According to r2SCAN+rVV10 shifted to the HSE06 gap, RbSmS2 (R-3m) has an ordinary index no at 589 nm (E ⊥ c) of 2.30 and a c-axis refractive index at 589 nm of 2.17. According to DFT-r2SCAN, Ni7Y2P4 (No. 31) has a number of electrons in occupied 4d states per Y atom of 2.3, an Y 4d-band center vs. EF (occupied states) of -3.36 eV, a number of electrons in occupied 3d states per Ni atom of 8.9, a Ni 3d-band center vs. EF (occupied states) of -2.38 eV, a number of electrons in occupied 3p states per P atom of 3.9 and a P 3p-band center vs. EF (occupied states) of -5.16 eV. According to r2SCAN+rVV10, C11H6AgNO4 (No. 2) has an electron mass 2° off the [110] direction of 3.9 mₑ, an electron mass 17° off the [10−1] direction of 15 mₑ and an electron mass 12° off the [1−11] direction of 33 mₑ. According to r2SCAN+U, PtCuO2 (No. 47) has a ρλ along the worst axis of 49.7 ×10⁻¹⁶ Ω m².